{"compound": "amorphous InGaZnO4 (cooled at 270 K/ps)", "system": "O atom (bonded to 1 Ga and 2 Zn; 3.45 Å from the defect) at an O vacancy holding one H (charge +1; as H on metal; the missing O was bonded to 1 Ga and 3 Zn; nearest metals Ga at 1.8 Å, Zn at 2.1 Å, Zn at 2.3 Å, Zn at 2.8 Å and Zn at 2.9 Å)", "method": "r²SCAN", "remark": "such values missed their lab check; a learned potential made the glass", "¹⁷O quadrupole coupling constant (C_Q) [MHz]": 3.89, "quadrupole asymmetry parameter η": 0.59}